r2SCAN+rVV10 predicts that amorphous B57N31H12 at 2.640 g/cm³ (remark: a learned potential made the glass) has a Young's modulus of 394.627 GPa, a mean coordination of 4.128, a mean bond length of 1.609 Å, a formation energy of -0.481 eV/atom and a pressure of 9.005 GPa.

DFT-r2SCAN gives amorphous Zr$_{63}$Ti$_{32}$Ni$_{5}$ (at.%) (remark: a learned potential made the glass; the density missed its lab check) a Young's modulus of 60.918 GPa, a mean coordination by solid-angle shells of 12.096 and a mean bond length by solid-angle shells of 3.074 Å.

DFT-r2SCAN predicts that amorphous Fe$_{76}$Nb$_{6}$B$_{18}$ (at.%) (remark: a learned potential made the glass; the density missed its lab check) has a Young's modulus of 160.312 GPa, a mean coordination by solid-angle shells of 12.250 and a mean bond length by solid-angle shells of 2.51 Å.

DFT-r2SCAN predicts that amorphous Fe$_{81}$B$_{14}$P$_{5}$ (at.%) (remark: a learned potential made the glass) has a Young's modulus of 137.711 GPa.

DFT-r2SCAN gives amorphous Fe70B18P7Ta5 (remark: a learned potential made the glass; the density missed its lab check) a Young's modulus of 164.340 GPa, a mean coordination by solid-angle shells of 12.075 and a mean bond length by solid-angle shells of 2.499 Å.

DFT-r2SCAN predicts that amorphous Fe$_{74}$Zr$_{11}$B$_{15}$ (at.%) (remark: a learned potential made the glass; the density missed its lab check) has a Young's modulus of 141.859 GPa, a mean coordination by solid-angle shells of 12.175 and a mean bond length by solid-angle shells of 2.573 Å.

DFT-r2SCAN gives amorphous Fe$_{67}$W$_{8}$Zr$_{5}$B$_{20}$ (at.%) (remark: a learned potential made the glass; the density missed its lab check) a Young's modulus of 160.969 GPa, a mean coordination by solid-angle shells of 12.050 and a mean bond length by solid-angle shells of 2.528 Å.

DFT-r2SCAN gives CuNi$_{3}$O [Pm$\bar{3}$m, #221] a Young's modulus of 171 GPa and a universal anisotropy index of 0.57.